First-principles data

HSE06+D3(BJ) gives C₇H₈N₄Te (P2₁, #4) (remark: doubtful: it includes the strain energy of another functional's geometry) a ΔEf of 0.02 eV atom⁻¹.
GGA-PBEsol gives Al₂Cr₅C₃ (R3̄m, #166) a net magnetic moment μ of 0.17 μ_B/atom.
GGA-PBEsol predicts that Zn₄SnO₅ (Immm, #71) has an electronic DOS in a window of about ±0.2 eV centered on the Fermi energy of 0.064 states/eV per atom.
r²SCAN gives WC (P63/mmc) (on the lattice of WN) an average nearest-neighbour interatomic distance of 2.195 Å and an average of the 6 shortest interatomic distances from the C site of 2.195 Å.